{"formula": "Y6Se2S3", "sg": "P-1", "case": "neutral Se-on-Y antisite (next to 3 S and 3 Se), 33-atom cell, from the pure elements", "xc": "SevenNet-l3i5 (machine-learned potential)", "defect formation enthalpy ΔHf [eV]": 2.43}
{"formula": "InP", "sg": "P63/mmc", "xc": "HSE06 hybrid DFT", "DOS within ~0.4 eV of EF [states/eV per atom]": 0.235}
{"formula": "ScZnRhO4", "sg": "Imma", "case": "substitutional Ru impurity at the Rh site (RuRh), 1 in 4", "xc": "DD-RSH-CAM", "calculated largest energy gap near the Fermi level [eV]": 3.517, "calculated gap between the highest occupied and lowest unoccupied levels [eV]": 3.517, "net spin magnetization integrated over the cell [μB]": 1, "maximum atom-resolved spin moment [μB]": 0.786}
{"formula": "NiCoAl5", "sg": "P4/mmm", "xc": "r2SCAN meta-GGA", "calculated band-gap energy [eV]": 0.00}
{"formula": "BaScAu", "sg": "P4/nmm", "case": "(100)-oriented surface, 12.0 Å film", "xc": "HSE06 hybrid DFT", "remark": "doubtful: it includes the strain energy of another functional's geometry", "surface formation energy [J/m2]": 0.67}
{"formula": "θ-Al2O3", "sg": "C2/m", "case": "(001) surface, 10.9 Å film", "xc": "revTPSS", "electron affinity χ [eV]": 3.54, "lab value": "Al2O3 (phase not stated): electron affinity = 1.92 eV"}
{"formula": "MgIn2As2", "sg": "P6_3/mmc", "case": "(10-10)-oriented surface, 10.5 Å film", "xc": "DFT-LDA", "remark": "doubtful", "DOS within ~0.2 eV of EF [states/eV per atom]": 0.621}
{"formula": "Pd3CuSe6", "sg": "R3", "case": "substitutional Cl impurity at the Se site (ClSe) (site 1 of 2), 1 in 24", "xc": "TM", "remark": "doubtful: it includes the strain energy of another functional's geometry", "energy of substitution [eV]": -0.23}
{"formula": "Cs2Pb2STe2", "sg": "C2/m", "case": "(010)-oriented surface, 10.5 Å film", "xc": "r2SCAN meta-GGA", "VBM depth below vacuum [eV]": 3.71}
{"formula": "In2B5N7", "sg": "Cm", "case": "substitutional Cd impurity at the In site (CdIn) (site 2 of 2), 16.7% Cd", "xc": "LAK", "remark": "doubtful", "net spin magnetization integrated over the cell [μB]": 0.333, "maximum atom-resolved spin moment [μB]": 0.084}
{"formula": "ScAg2Zn", "sg": "Cmcm", "case": "(001) surface, 9.2 Å film", "xc": "SG4", "remark": "doubtful: it includes the strain energy of another functional's geometry", "surface formation energy [J/m2]": 1.32}
{"formula": "Hg2InSe", "sg": "C2/m", "xc": "PET-MAD-S 1.6+D3(BJ) (machine-learned potential)", "remark": "without LO-TO splitting", "top zone-centre optical mode [cm^-1]": 208}
{"formula": "Y2Sc4InN7", "sg": "R-3m", "case": "substitutional Cd impurity at the Sc site (CdSc) (site 2 of 2), 1 in 12", "xc": "TM", "remark": "doubtful", "net spin magnetization integrated over the cell [μB]": 0.363, "maximum atom-resolved spin moment [μB]": 0.026}
{"formula": "dititanium carbide", "sg": "I4_1/amd", "case": "substitutional vanadium impurity at the Ti site, 1 in 16", "xc": "r²SCAN+SOC", "DOS within ~0.4 eV of EF [states/eV per atom]": 0.515}
{"formula": "CoAuSn4", "sg": "P4/mmm", "case": "(101)-oriented surface, 7.4 Å film", "xc": "r²SCAN+rVV10", "workfunction [eV]": 4.41}
{"formula": "U2N2Te", "sg": "P-3m1", "case": "neutral U monovacancy (VU), 30-atom cell, from the pure elements", "xc": "HSE06 hybrid DFT", "remark": "doubtful: it includes the strain energy of another functional's geometry", "defect formation enthalpy ΔHf [eV]": 4.03}